| compound | symmetry | method | result |
|---|---|---|---|
| NbCoRhPd | Pmmm | r2SCAN | niobium 4d occupation number per atom 4.1; E$_F$-referenced center of mass of the occupied Nb 4d partial DOS -3.26 eV; cobalt 3d occupation number per atom 7.7; E$_F$-referenced center of mass of the occupied Co 3d partial DOS -2.19 eV; rhodium 4d occupation number per atom 8.3; E$_F$-referenced center of mass of the occupied Rh 4d partial DOS -3.17 eV |
| BaGa$_2$H$_2$ | P$\bar{3}$m1 | r2SCAN | hydrogen 1s occupation number per atom 1.2; E$_F$-referenced center of mass of the occupied H 1s partial DOS -4.96 eV |
| Nb$_2$Pd$_9$Pt | P4/mmm | r2SCAN | niobium 4d occupation number per atom 3.9; E$_F$-referenced center of mass of the occupied Nb 4d partial DOS -3.55 eV; palladium 4d occupation number per atom 9.2; E$_F$-referenced center of mass of the occupied Pd 4d partial DOS -3.47 eV; platinum 5d occupation number per atom 9.1; E$_F$-referenced center of mass of the occupied Pt 5d partial DOS -2.39 eV |
| NaCoNbS$_3$ | P2$_1$/m | r2SCAN | cobalt 3d occupation number per atom 7.7; E$_F$-referenced center of mass of the occupied Co 3d partial DOS -2.46 eV; niobium 4d occupation number per atom 4.0; sulfur 3p occupation number per atom 4.7; E$_F$-referenced center of mass of the occupied S 3p partial DOS -4.14 eV |
| Zr$_2$CO | C2/c | r2SCAN | zirconium 4d occupation number per atom 2.7; E$_F$-referenced center of mass of the occupied Zr 4d partial DOS -3.96 eV; carbon 2p occupation number per atom 3.3; E$_F$-referenced center of mass of the occupied C 2p partial DOS -3.89 eV; oxygen 2p occupation number per atom 4.9; E$_F$-referenced center of mass of the occupied O 2p partial DOS -6.88 eV |
| ordered Cs$_{0.375}$Rb$_{0.125}$K$_{0.5}$I | R$\bar{3}$m | r2SCAN+rVV10 | cesium 5p occupation number per atom 6.0; centre of gravity of the occupied Cs 5p states with respect to the top of the valence band -6.89 eV; rubidium 4p occupation number per atom 6.0; centre of gravity of the occupied Rb 4p states with respect to the top of the valence band -9.58 eV; potassium 3p occupation number per atom 6.0; centre of gravity of the occupied K 3p states with respect to the top of the valence band -12.24 eV |
| NiMn3Cm4O12 | P-1 | r2SCAN+U | nickel 3d occupation number per atom 8.2; centre of gravity of the occupied Ni 3d states with respect to the top of the valence band -4.07 eV; manganese 3d occupation number per atom 4.9; centre of gravity of the occupied Mn 3d states with respect to the top of the valence band -4.51 eV; Cm 6d orbital occupancy per atom 1.2; occupied Cm 6d band center relative to the VBM -4.39 eV |
| PdAuGa$_3$ | Immm | r2SCAN | palladium 4d occupation number per atom 9.2; E$_F$-referenced center of mass of the occupied Pd 4d partial DOS -3.95 eV; gold 5d occupation number per atom 9.5; E$_F$-referenced center of mass of the occupied Au 5d partial DOS -5.32 eV; gallium 4s occupation number per atom 1.2; E$_F$-referenced center of mass of the occupied Ga 4s partial DOS -6.29 eV |
| BaCa4Co2N4 | P4/ncc | r2SCAN | barium 5p occupation number per atom 6.0; centre of gravity of the occupied Ba 5p states with respect to the top of the valence band -13.17 eV; cobalt 3d occupation number per atom 7.6; centre of gravity of the occupied Co 3d states with respect to the top of the valence band -1.72 eV; nitrogen 2p occupation number per atom 4.7; centre of gravity of the occupied N 2p states with respect to the top of the valence band -2.34 eV |
| Ba$_2$Ag$_3$SnBi$_4$ | P$\bar{4}$m2 | r2SCAN+rVV10 | tin 5p occupation number per atom 2.7; bismuth 6s occupation number per atom 1.8; E$_F$-referenced center of mass of the occupied Bi 6s partial DOS -11.13 eV; bismuth 6p occupation number per atom 3.9; E$_F$-referenced center of mass of the occupied Bi 6p partial DOS -2.68 eV |
| K$_2$CuUCl$_8$ | P2/m | r2SCAN+U | potassium 3p occupation number per atom 6.0; centre of gravity of the occupied K 3p states with respect to the top of the valence band -13.12 eV; copper 3d occupation number per atom 9.6; centre of gravity of the occupied Cu 3d states with respect to the top of the valence band -0.68 eV; uranium 6d occupation number per atom 2.4; uranium 5f occupation number per atom 2.6 |
| La$_2$Pt$_4$P$_3$ | I$\bar{4}$m2 | r2SCAN | lanthanum 5d occupation number per atom 2.2; E$_F$-referenced center of mass of the occupied La 5d partial DOS -3.47 eV; lanthanum 4f occupation number per atom 0.2; E$_F$-referenced center of mass of the occupied La 4f partial DOS -2.54 eV; platinum 5d occupation number per atom 8.9; E$_F$-referenced center of mass of the occupied Pt 5d partial DOS -3.87 eV |
| ordered ScSb$_{0.2}$As$_{0.8}$ | I4/m | r2SCAN | scandium 3d occupation number per atom 1.8; E$_F$-referenced center of mass of the occupied Sc 3d partial DOS -2.43 eV; antimony 5s occupation number per atom 1.6; E$_F$-referenced center of mass of the occupied Sb 5s partial DOS -9.40 eV; antimony 5p occupation number per atom 4.0; E$_F$-referenced center of mass of the occupied Sb 5p partial DOS -2.46 eV |
| HfPd3In2 | Cmmm | r2SCAN | indium 5p occupation number per atom 2.2; E$_F$-referenced center of mass of the occupied In 5p partial DOS -3.55 eV |
| europium(II) molybdate (EuMoO$_4$) | I4$_1$/a | r2SCAN | europium 5d occupation number per atom 0.8; E$_F$-referenced center of mass of the occupied Eu 5d partial DOS -6.27 eV; europium 4f occupation number per atom 6.7; E$_F$-referenced center of mass of the occupied Eu 4f partial DOS -0.21 eV; molybdenum 4d occupation number per atom 3.5; E$_F$-referenced center of mass of the occupied Mo 4d partial DOS -7.21 eV |
| GaSn$_2$Sb | I$\bar{4}$2d | r2SCAN+rVV10 | tin 5p occupation number per atom 2.5; E$_F$-referenced center of mass of the occupied Sn 5p partial DOS -3.28 eV; antimony 5s occupation number per atom 1.6; E$_F$-referenced center of mass of the occupied Sb 5s partial DOS -10.01 eV; antimony 5p occupation number per atom 3.3; E$_F$-referenced center of mass of the occupied Sb 5p partial DOS -3.32 eV |
| Ca$_2$IrPt$_3$Ga$_4$ | P$\bar{4}$m2 | r2SCAN | iridium 5d occupation number per atom 8.2; E$_F$-referenced center of mass of the occupied Ir 5d partial DOS -2.59 eV; platinum 5d occupation number per atom 9.1; E$_F$-referenced center of mass of the occupied Pt 5d partial DOS -3.72 eV; gallium 4s occupation number per atom 1.3; E$_F$-referenced center of mass of the occupied Ga 4s partial DOS -6.93 eV |
| Hf$_4$NbC$_5$ | I4/m | r2SCAN | hafnium 5d occupation number per atom 2.8; niobium 4d occupation number per atom 3.7; carbon 2p occupation number per atom 3.3; E$_F$-referenced center of mass of the occupied C 2p partial DOS -3.45 eV |
| Ag4RhF7 | C2/m | r2SCAN | silver 4d occupation number per atom 9.9; centre of gravity of the occupied Ag 4d states with respect to the top of the valence band -1.47 eV; rhodium 4d occupation number per atom 7.1; centre of gravity of the occupied Rh 4d states with respect to the top of the valence band -2.33 eV; fluorine 2p occupation number per atom 5.6; centre of gravity of the occupied F 2p states with respect to the top of the valence band -4.39 eV |
| Eu$_3$Al$_2$Ge$_4$ | C2/m | r2SCAN | europium 5d occupation number per atom 1.6; E$_F$-referenced center of mass of the occupied Eu 5d partial DOS -3.19 eV; europium 4f occupation number per atom 6.9; E$_F$-referenced center of mass of the occupied Eu 4f partial DOS -0.36 eV; aluminum 3p occupation number per atom 1.9; E$_F$-referenced center of mass of the occupied Al 3p partial DOS -4.34 eV |
| Cu$_3$GeTe$_4$ | Pmn2$_1$ | r2SCAN+rVV10 | copper 3d occupation number per atom 9.8; E$_F$-referenced center of mass of the occupied Cu 3d partial DOS -2.53 eV; germanium 4s occupation number per atom 1.5; E$_F$-referenced center of mass of the occupied Ge 4s partial DOS -9.35 eV; germanium 4p occupation number per atom 2.5; tellurium 5s occupation number per atom 1.8 |
| AgNi$_2$S$_4$ | Fd$\bar{3}$m | r2SCAN | silver 4d occupation number per atom 9.6; E$_F$-referenced center of mass of the occupied Ag 4d partial DOS -4.48 eV; nickel 3d occupation number per atom 8.5; E$_F$-referenced center of mass of the occupied Ni 3d partial DOS -3.05 eV; sulfur 3p occupation number per atom 4.6; E$_F$-referenced center of mass of the occupied S 3p partial DOS -4.09 eV |
| KLi$_2$CuI$_4$ | I$\bar{4}$2m | r2SCAN+rVV10 | potassium 3p occupation number per atom 6.0; centre of gravity of the occupied K 3p states with respect to the top of the valence band -13.80 eV; copper 3d occupation number per atom 9.9; centre of gravity of the occupied Cu 3d states with respect to the top of the valence band -0.67 eV; iodine 5p occupation number per atom 5.6; centre of gravity of the occupied I 5p states with respect to the top of the valence band -2.56 eV |
| FeC$_3$O$_3$Se | P$\bar{1}$ | r2SCAN+rVV10 | iron 3d occupation number per atom 6.9; centre of gravity of the occupied Fe 3d states with respect to the top of the valence band -1.69 eV; carbon 2p occupation number per atom 2.2; centre of gravity of the occupied C 2p states with respect to the top of the valence band -5.77 eV; oxygen 2p occupation number per atom 4.4; centre of gravity of the occupied O 2p states with respect to the top of the valence band -6.06 eV |
| Zr$_4$CoGe | P4/mcc | r2SCAN | germanium 4p occupation number per atom 3.0; E$_F$-referenced center of mass of the occupied Ge 4p partial DOS -2.84 eV |
| RbNp(SO$_4$)$_2$ | P2$_1$/c | r2SCAN+U | rubidium 4p occupation number per atom 6.0; centre of gravity of the occupied Rb 4p states with respect to the top of the valence band -10.15 eV; neptunium 6d occupation number per atom 1.1; centre of gravity of the occupied Np 6d states with respect to the top of the valence band -6.17 eV; neptunium 5f occupation number per atom 4.2; centre of gravity of the occupied Np 5f states with respect to the top of the valence band -0.12 eV |
| La$_3$PdO$_6$ | R$\bar{3}$ | r2SCAN | oxygen 2p occupation number per atom 4.8; centre of gravity of the occupied O 2p states with respect to the top of the valence band -2.41 eV |
| MgAg$_2$Ga | P4/mmm | r2SCAN | silver 4d occupation number per atom 9.8; E$_F$-referenced center of mass of the occupied Ag 4d partial DOS -5.44 eV; gallium 4s occupation number per atom 1.6; E$_F$-referenced center of mass of the occupied Ga 4s partial DOS -6.33 eV; gallium 4p occupation number per atom 2.9; E$_F$-referenced center of mass of the occupied Ga 4p partial DOS -3.15 eV |
| Ru$_2$PdGa$_4$ | I4/mmm | r2SCAN | ruthenium 4d occupation number per atom 7.5; E$_F$-referenced center of mass of the occupied Ru 4d partial DOS -2.54 eV; palladium 4d occupation number per atom 9.3; E$_F$-referenced center of mass of the occupied Pd 4d partial DOS -4.24 eV; gallium 4s occupation number per atom 1.0; E$_F$-referenced center of mass of the occupied Ga 4s partial DOS -7.63 eV |
| K3VMo3O13·2H2O | C2/m | r2SCAN | potassium 3p occupation number per atom 6.0; centre of gravity of the occupied K 3p states with respect to the top of the valence band -10.90 eV; vanadium 3d occupation number per atom 2.9; centre of gravity of the occupied V 3d states with respect to the top of the valence band -2.93 eV; molybdenum 4d occupation number per atom 3.4; centre of gravity of the occupied Mo 4d states with respect to the top of the valence band -3.77 eV |
| MgIr2Ge | Cmcm | r2SCAN | iridium 5d occupation number per atom 8.2; E$_F$-referenced center of mass of the occupied Ir 5d partial DOS -3.03 eV; germanium 4s occupation number per atom 1.5; E$_F$-referenced center of mass of the occupied Ge 4s partial DOS -9.80 eV; germanium 4p occupation number per atom 2.9; E$_F$-referenced center of mass of the occupied Ge 4p partial DOS -5.06 eV |
| Sm$_2$ReO$_5$ | P4/n | r2SCAN | samarium 5d occupation number per atom 1.2; centre of gravity of the occupied Sm 5d states with respect to the top of the valence band -3.85 eV; rhenium 5d occupation number per atom 4.6; centre of gravity of the occupied Re 5d states with respect to the top of the valence band -4.57 eV; oxygen 2p occupation number per atom 4.9; centre of gravity of the occupied O 2p states with respect to the top of the valence band -3.49 eV |